First-principles data

Cu₂Hf (space group P6/mmm, hexagonal) by DFT (LDA) → E_f -0.18 eV per atom
Na2ZnSiS4 (space group I-4) by DFT (LDA) (remark: doubtful: it includes the strain energy of another functional's geometry) → E_f -1.04 eV per atom
ordered Nb₃Te₀.₅Se₀.₅ (space group Pm3̄, cubic) by DFT-PBEsol → E_f -0.23 eV per atom
AlBiO₃ (space group Cm, monoclinic) by DFT-PBEsol → E_f -2.15 eV per atom
HgZn5Se6 (space group C222) by DFT-r2SCAN → E_f -0.74 eV per atom
Nb₂Pd₃O₈ (space group P1̄, triclinic) by DFT-r2SCAN → E_f -1.67 eV per atom
Hg4Te3S (space group P-43m) by DFT (LDA) (remark: doubtful: it includes the strain energy of another functional's geometry) → E_f -0.17 eV per atom
Sr₂BaTe₃ (space group P3̄m1, trigonal) by DFT-r2SCAN → E_f -2.06 eV per atom
GaCoS (space group Pmn2₁, orthorhombic) by DFT-PBEsol → E_f -0.44 eV per atom
ordered Ba₀.₅Ca₀.₅NbB₄ (space group Immm, orthorhombic) by PET-MAD-S 1.6 (machine-learned potential) → E_f -0.43 eV per atom
Sc3TaO (space group Pm-3m) by MACE-MPA-0 (machine-learned potential) → E_f -1.06 eV per atom
Hf₃MgN (space group Pm3̄m, cubic) by DFT-HSE06 (remark: doubtful: it includes the strain energy of another functional's geometry) → E_f -0.69 eV per atom